Calculated properties

amorphous HfO2 with 6.7 F per nm², surface Hf atom (bonded to 5 O and F, and to Cl of the adsorbate; 3.4 Å below the adsorbate-free surface's top heavy atom) beside intact adsorbed AlCl3, coverage 0.84 per nm²
functional: r2SCAN+rVV10
remark: one small patch, and a learned potential made the glass; the surface is metastable, as it has a lower form
distance from Hf to its nearest bonded O neighbour: 1.96 Å
longest Hf–O bond length: 2.38 Å
r(Hf-F): 2.24 Å
Hf–Cl bond length to the adsorbate: 2.78 Å